Calculated properties

- TiSiO4 in I-4, +3% biaxial strain in the (001) plane, other dimensions held: MACE-MPA-0 (machine-learned potential) (remark: doubtful: the cell's symmetry or starting geometry may have kept it from a lower structure) energy relative to the unstrained cell 7.047 meV/atom, mean in-plane stress, positive in tension -2.168 GPa
- rhombohedral Al5P2AsSb2 in R3m, (0001) biaxial strain, ε∥ = -3%, ε⊥ = 0: PBEsol energy relative to the unstrained cell 23.59 meV/atom, mean in-plane stress, positive in tension -5.420 GPa